[a mean-field microkinetic model on r²SCAN+rVV10//rev-vdW-DF2 (worse than guessing on published processes)] iridium thermal ALD on Ir(111), precursor IrH(PF3)4, second reactant O3, third reactant H2, doses: 10 Pa for 2 s then 100 Pa for 10 s then 100 Pa for 10 s, with 5 s purges (remark: this model missed its lab check; saturation is unsure, as dense layers rebuild the surface; the window has gaps; near this end, growth that counts as self-limited may still rise with the dose): upper edge of the ALD window within the scanned range of 50 to 400 °C = 400 °C
[a mean-field microkinetic model on rev-vdW-DF2 (worse than guessing on published processes)] Co(Me-amd)2 + H2O2 thermal ALD process for Co on Co(0001), doses: 10 Pa for 2 s then 100 Pa for 10 s, with 5 s purges, Me-amd: N,N'-dimethylacetamidinate (remark: this model missed its lab check; may miss an oxide, with no Hubbard U; the model has no sink for the precursor's carbon, so any that stays limits growth; no sign that the precursor is stable; saturation is unsure, as dense layers rebuild the surface; rests on which adsorbates are assumed to crowd each other; the precursor may go on decomposing, so the real window may end far lower; the film may be impure): upper edge of the ALD window within the scanned range of 50 to 400 °C = 400 °C
[a mean-field microkinetic model on rev-vdW-DF2 (worse than guessing on published processes)] thermal ALD of Rh on Rh(211) from Rh(EtCp)(chd), then NH3, doses: 10 Pa for 2 s then 100 Pa for 10 s, with 5 s purges, chd: 1,3-cyclohexadiene (remark: this model missed its lab check; every site acts as a step edge in the model; the precursor already loosens a ligand as it lands; the model has no sink for the precursor's carbon, so any that stays limits growth; no sign that the precursor is stable; rests on which adsorbates are assumed to crowd each other; the precursor may go on decomposing, so the real window may end far lower; the film may be impure): upper edge of the ALD window within the scanned range of 50 to 400 °C = 400 °C
[a mean-field microkinetic model on r²SCAN+rVV10//rev-vdW-DF2 (worse than guessing on published processes)] thermal ALD process Ni(CH2CHCH2)(C5H5) → SiH3Cl for NiSi on NiSi(010) with mixed Ni/Si termination, axes b < a < c, doses: 10 Pa for 2 s then 100 Pa for 10 s, with 5 s purges (remark: this model missed its lab check; growth from the precursor alone may be false; the precursor already loosens a ligand as it lands; the model has no sink for the precursor's carbon, so any that stays limits growth; no sign that the precursor is stable; some by-products' volatility is assumed; saturation is unsure, as dense layers rebuild the surface; near this end, the deposit may be partly another silicide or the metal): upper edge of the ALD window within the scanned range of 50 to 400 °C = 75 °C
[a mean-field microkinetic model on rev-vdW-DF2 (worse than guessing on published processes)] MoSi2 thermal ALD using MoI4 as the first precursor and SiH2I2 as the second, on the Mo/Si-terminated tetragonal MoSi2(110) substrate, doses: 10 Pa for 2 s then 100 Pa for 10 s, with 5 s purges (remark: this model missed its lab check; growth from the precursor alone may be false; some by-products' volatility is assumed; rests on which adsorbates are assumed to crowd each other; near this end, the outcome rests on a by-product's vapour pressure, which is very unsure): upper edge of the ALD window within the scanned range of 50 to 400 °C = 400 °C
[a mean-field microkinetic model on rev-vdW-DF2 (worse than guessing on published processes)] Cu deposition on the (111) face of Cu via thermal ALD half-cycles of Cu(acac)2 and SiH(CH3)3, doses: 10 Pa for 2 s then 100 Pa for 10 s, with 5 s purges, acac: acetylacetonate (remark: this model missed its lab check; the precursor already loosens a ligand as it lands; the model has no sink for the precursor's carbon, so any that stays limits growth; no sign that the precursor is stable; rests on which adsorbates are assumed to crowd each other; the window has gaps; near this end, a gap in growth may be false, as a full layer can jam in the model): upper edge of the ALD window within the scanned range of 50 to 400 °C = 125 °C
[a mean-field microkinetic model on rev-vdW-DF2 (worse than guessing on published processes)] thermal ALD of W on W(110) from W(CO)6, then N2O, doses: 10 Pa for 2 s then 100 Pa for 10 s, with 5 s purges (remark: this model missed its lab check; the model has no sink for the precursor's carbon, so any that stays limits growth; no sign that the precursor is stable; saturation is unsure, as dense layers rebuild the surface; rests on which adsorbates are assumed to crowd each other; the precursor may go on decomposing, so the real window may end far lower; the film may be impure): upper edge of the ALD window within the scanned range of 50 to 400 °C = 350 °C
[a mean-field microkinetic model on optB88-vdW//rev-vdW-DF2 (worse than guessing on published processes)] thermal ALD of TiN on N/Ti-terminated TiN(100) from TiCpCl3, then (CH3)2NNH2, doses: 10 Pa for 2 s then 100 Pa for 10 s, with 5 s purges (remark: this model missed its lab check; the model lacks some of a nitride's states, so a lack of growth may be false; the model has no sink for the precursor's carbon, so any that stays limits growth; no sign that the precursor is stable): upper edge of the ALD window within the scanned range of 50 to 400 °C = 400 °C